Crystal & Symmetry & Case & Theory & Remark & Result \\
\hline
pristine TiN(100) & - & reaction Mo(PhEt)2 → C16H19Mo* + H* (by C-H scission, on the surface's metal atoms; Mo(PhEt)2 = bis(ethylbenzene)molybdenum) at a full inhibitor layer of bis(dimethylamino)dimethylsilane (bound by SiMe2(NMe2)2 → SiC4H12N* + C2H6N*; 1.1 per nm²), less one molecule per cell,, 1.78 nm² cell & r²SCAN+rVV10 & not checked against measurements; a structure isn't fully relaxed; from a constrained structure, not a true saddle & ETS − E(separated reactants) 0.13 eV; ΔETS, inhibited minus uninhibited surface, each at its best site 0.20 eV \\
surface reaction HCl* + O* → OH* + Cl* on the Si-terminated Mo5Si3(110) surface & - & - & harmonic transition-state theory on optB88-vdW//rev-vdW-DF2 & the same calculation in rev-vdW-DF2 missed its lab check on barriers & log10(kf/s⁻¹) at 200 °C, per site at unit coverages 10.7; log10(kf/s⁻¹) at 300 °C, per site at unit coverages 10.8; log10(kf/s⁻¹) at 400 °C, per site at unit coverages 10.9; common logarithm of the rate constant of the back reaction in s⁻¹ per site, at 300 °C and unit coverages 2.9 \\
polar orthorhombic (Pca21) ZrO2 with Pb on 6.25% of the cation sites and compensating vacancies on 3.12% of the O sites & - & stress-free, one quasi-random Zr30Pb2O62 cell, single domain, axis 1 the long one and 3 along the polarization as counted from fluorite & DFT-HSE06 & not checked against measurements & piezoelectric coefficient d33 -1.1 pm/V; piezoelectric coefficient d31 -4.7 pm/V; piezoelectric coefficient d32 -3.8 pm/V; piezoelectric coefficient d15 -4.6 pm/V; piezoelectric coefficient d24 7.0 pm/V; d33,f (clamped film, along c) -3.45 pm/V \\
AlN (wurtzite), Y content 33.3% of cation sites & - & (0001) film at -1% biaxial strain, one quasi-random Al32Y16N48 cell & r²SCAN+rVV10 & not checked against measurements & lattice constant a 3.312 Å; c-axis lattice parameter 5.224 Å \\
detachment of acac from SiH3 in SiH3OC(CH3)(CHC(CH3)(O))* on Cu(111), with both fragments remaining adsorbed & - & acac: acetylacetonate & harmonic transition-state theory on rev-vdW-DF2 & this method missed its lab check on barriers; a lower, chelated state may have been missed; it probably has a faster way to split & log10(kf/s⁻¹) at 200 °C 7.2; log10(kf/s⁻¹) at 300 °C 8.1; log10(kf/s⁻¹) at 400 °C 8.8 \\
clean GaN(10-10) & - & etch step *NH + HBr(g) → Br (on 1 Ga) + *NH-H (HBr splitting its H-Br bond; once the site has reacted with 1 HBr), 0.99 nm² cell & RPBE//r²SCAN+rVV10 & not checked against measurements & reactant adsorption energy (negative if bound) -0.08 eV; ΔE_rxn from isolated reactants to product -1.15 eV \\
α-cristobalite SiO2(101) surface with 4.9 single silanol groups per nm² & - & C atom (in a molecule with no bond to the surface; bonded to 3 H and C) of intact adsorbed EtOH, coverage 0.61 per nm² & PBEsol ΔSCF on r²SCAN+rVV10 geometries & not checked against measurements & core-level C 1s binding-energy shift (relative to C bonded to 3 H and C in gaseous EtOH) 0.14 eV \\
gaseous Nb(O)H2 & - & name: dihydridooxoniobium & ωB97X-D3(BJ) & - & zero point energy (ZPE) 0.395 eV \\
the reaction SiBrI* → SiI* + Br* on Si-terminated TiSi(210) (axes b < c < a) & - & - & RPBE//rev-vdW-DF2 & - & intrinsic activation energy of the surface step, from the adsorbed reactant 0.16 eV \\
clean Ir(111) & - & C atom (bonded to H, N and C, and to Ir of the surface; one of 2 alike) of intact adsorbed pyridine, coverage 0.98 per nm² & RPBE ΔSCF on r²SCAN+rVV10 geometries & not checked against measurements & core-level C 1s binding-energy shift (relative to C bonded to H, N and C in gaseous pyridine, after adding the adsorbate-free surface's work function) -1.00 eV \\
CuAu-ordered Ga0.5Al0.5As & - & C substituting for Al, an ordered alloy & DD-RSH-CAM & - & C–As nearest-neighbour bond length for charge +1 2.09 Å; off-center displacement of C (charge state +1) 0.00 Å; C–As nearest-neighbour bond length for charge 0 2.14 Å; off-center displacement of C (charge state 0) 0.01 Å; C–As nearest-neighbour bond length for charge -1 1.99 Å; off-center displacement of C (charge state -1) 1.16 Å \\
(100) silicon with a 2×1 dimer reconstruction and every dimer atom singly Cl-terminated & - & etch step (*Ge)(*Si)(*SiCl)SiCl + HCl(g) → (*Si)(*SiCl)SiCl2 + *GeH (HCl breaking the Si-Ge back bond; Ge in place of one of the site's Si neighbours), 1.18 nm² cell & transition-state theory on r²SCAN+rVV10 & this method missed its lab check on barriers & log base 10 of the number of barrier crossings per second per open site from the gas at 25 °C and 1 Torr -22.2; log base 10 of the number of barrier crossings per second per open site from the gas at 250 °C and 1 Torr -11.5; log base 10 of the number of barrier crossings per second per open site from the gas at 600 °C and 1 Torr -5.6; log10 of the rate constant in s⁻¹ for passage from the adsorbed state through the TS at 25 °C -16.3; log10 of the rate constant in s⁻¹ for passage from the adsorbed state through the TS at 250 °C -4.7 \\
transfer of one chlorine atom from adsorbed MoONCl to the Mo/N-terminated β-Mo2N(001) surface to leave adsorbed MoON & - & - & rev-vdW-DF2 & - & molybdenum-chlorine distance in the activated complex (bond being broken) 3.76 Å; TS imaginary mode frequency with a frozen slab (absolute value) 45 cm⁻¹; net Bader charge of the adsorbate at the transition state -1.64 e; ZPE(TS) − ZPE(reactant state) -0.02 eV \\
the gas-phase protolysis Ru(C2H5)Cp(CO)2 + HCl → Ru(C2H5)Cl(CO)2 + CpH & - & - & r²SCAN-D4//ωB97X-D3(BJ) & the same calculation in ωB97M-V missed its lab check on transition metals' reaction enthalpies & ΔrH(298 K) 89.2 kJ mol⁻¹ \\
gaseous La(vinyl)2 & - & name: divinyllanthanum & ωB97M-V//ωB97X-D3(BJ) & not checked against measurements & adiabatic ionization potential 4.72 eV \\
NiSi & Pnma & (011) surface, outer planes as cut: Ni2/Si2/Si2/Ni2 at depths of 0.0/0.8/1.7/2.5 Å, axes: 5.2 × 3.4 × 5.6 Å & RPBE//rev-vdW-DF2 & not checked against measurements & specific surface energy 2.12 J m-2 \\